{"formula": "Te(SiMe3)2 adsorbed on α-cristobalite SiO2(101) with 4.9 single silanols per nm²", "case": "molecular adsorption, coverage 0.61 nm⁻²", "xc": "r2SCAN+rVV10", "remark": "this method missed its lab check", "adsorption energy (negative if bound) [eV]": -0.86}
{"formula": "HF adsorbed on Si(100)-(2×1), with one NH2 and one H on each dimer, and every NH2 on the same side of the row", "case": "coverage 0.85 per nm², intact", "xc": "ωB97M-V//r2SCAN+rVV10", "remark": "not checked against measurements", "adsorption energy (negative if bound) [eV]": -0.69}